Sc2C in P-3m1, #164 by DFT (r2SCAN) => volume 18.0 Å³ per atom
CaSiN2 in I-42d, neutral Ca vacancy, 64-atom cell by DFT (PBEsol) => net spin moment of the cell 1.999 μB, largest spin moment on one atom 0.119 μB
Pt2FeW(110) surface in P4/mmm, #123, 7.7 Å film by MS-PBEl (remark: doubtful: it includes the strain energy of another functional's geometry) => surface energy 2.74 J/m²
SnZr2HfSe8 in P-3m1, #164 by SG4 => calculated widest gap near the Fermi level 0.287 eV, calculated gap between filled and empty levels 0.287 eV
SnAg3 in Cmcm, #63 by SG4 (remark: doubtful) => density of states within about 0.4 eV of the Fermi level 0.304 states/eV per atom
SnTi2ZrS8 in P3m1, #156, S-site Cl (site 2 of 8), 1 in 24 by r2SCAN+rVV10 (remark: doubtful) => net spin moment of the cell 0.471 μB, largest spin moment on one atom 0.075 μB
Li5NbO5 in C2/c, neutral Nb vacancy, 44-atom cell by DFT (PBEsol) (remark: doubtful) => calculated widest gap near the Fermi level 2.195 eV
Ag2HgGeS2Te2 in Fmm2, (110) surface, 15.0 Å film by HSE12 => calculated band gap 1.46 eV
Ba2RhNi in R3m, (11-20) surface, 4.2 Å film by DFT (PBEsol) => net magnetic moment 0.13 μB per atom
Pt2B in P63/mmc by DFT (r2SCAN) => formation energy -0.19 eV per atom
In6PtCa in P4/mmm, #123 by DFT (r2SCAN) => density of states within about 0.4 eV of the Fermi level 0.301 states/eV per atom
Ti3FeAl3Si2 in P-62m, V substituting for Ti, 16.7% V by DFT (PBEsol) => density of states within about 0.4 eV of the Fermi level 0.728 states/eV per atom
SrMgAg2Ga2, (10-10) film, about 12 Å thick by DFT (r2SCAN) => work function 4.20 eV
Zr4O in R-3, #148, O-site C (site 1 of 2), 1 in 6 by DFT (PBEsol) => density of states within about 0.4 eV of the Fermi level 0.723 states/eV per atom
ZrSrTeO6 in P312, #149, Zr-site Ta, 1 in 6 by hybrid DFT (HSE06) => calculated widest gap near the Fermi level 3.856 eV, calculated gap between filled and empty levels 0.000 eV
Ag2TeI6, Te-site Sb in a sheet, 1 in 4 by PBEsol+D3 => work function 5.67 eV